Computed values

Lu4GeC2Sb in P-6m2
functional: r2SCAN+rVV10
formation energy: -0.78 eV/atom

CaC2-type lutetium dicarbide in I4/mmm
functional: r2SCAN+rVV10
formation energy: -0.34 eV/atom
expt.: formation enthalpy = -117 kJ/mol (298 K)